Calculated properties

| crystal | symmetry | system | method | valence band maximum below the vacuum level [eV] |
|---|---|---|---|---|
| GaAlSb2 | R3m | (11-20) surface, 4.4 Å film | PBE+D3(BJ) | 5.0 |
| Pt2 Se6 V1 | C2/m | ultrathin sheet, 2-layer | PBE+D3(BJ) | 5.0 |